Computed values

A neutral C interstitial in SnGe (Fmmm) (under +3% of biaxial strain in the (001) plane, 36-atom cell, Sn-rich) was studied in DFT (PBE), where its E_form equals 2.11 eV.

A two-dimensional crystal of BiSbTe3 (R3m) (layer count 3) was studied in PBEsol+D3 (remark: doubtful), where its EA equals 4.54 eV.

Te substituting for As (next to 1 Al and 3 Ga) in CuPt-ordered GaAlAs2 (R3m) (1 in 14) was studied in DFT (r2SCAN) (remark: doubtful: it includes the strain energy of another functional's geometry), where its substitution energy E_sub equals 1.36 eV.

A neutral Si antisite on the Ti site (site 2 of 3) in Ti3NbSi4 (Pmmm) (32-atom supercell) was studied in DFT (PBE), where its D(E) averaged from about 0.4 eV below to about 0.4 eV above EF equals 0.585 states/eV per atom.

Within SevenNet-l3i5 (machine-learned potential), the (110) surface of zinc-blende GaAs (F-43m) (4.1 Å film) is found to have a surface formation energy of 0.46 J m⁻². As measured, the (110) surface of GaAs (F-43m) has a surface energy of 0.73 J/m² (single crystal, (110) face, indentation bend fracture).

Within rev-vdW-DF2, ordered WSe1.5Te0.5 (P3m1) is found to have a theoretical width of the largest electronic gap close to EF of 0.821 eV and a theoretical HOMO-LUMO energy gap ΔEHL of 0.821 eV.

A15 OsMo3 (Pm-3n) was studied in DFT (PBE), where its D(E) averaged from about 0.4 eV below to about 0.4 eV above EF equals 0.970 states/eV per atom.

A Ta-on-W substitution in ReWO6 (P4/mmm) (substituted fraction x = 1/4) was studied in DFT (PBE), where its a equals 3.825 angstrom, its c equals 7.661 angstrom, its average bond length at the dopant site (6 nearest neighbors) equals 1.965 angstrom and its lattice volume change on a per-atom basis equals 1.004 %.